Computed values

DFT (r2SCAN) gives As_B in zinc-blende boron phosphide (#216) a nearest-neighbour As–P distance, charge state +2 of 2.21 angstrom, an off-centre displacement of the As atom at charge +2 of 0.04 angstrom, a nearest-neighbour As–P distance, charge state +1 of 2.22 angstrom, an off-centre displacement of the As atom at charge +1 of 0.01 angstrom, a nearest-neighbour As–P distance, charge state 0 of 2.24 angstrom and an off-centre displacement of the As atom at charge 0 of 0.05 angstrom.